crystal	space group	case	method	EA [eV]
SiGe	P21/m	(010) surface, 3.9 Å film, hydrogen-capped	LAK	2.5